With DFT-PBE, we obtain for KLaHf₂O₆ (Fm3̄m, cubic) (pressurized to 8 GPa) (remark: doubtful: it includes the strain energy of another functional's geometry) an enthalpy relative to the Amm2 structure of 89.40 meV/atom.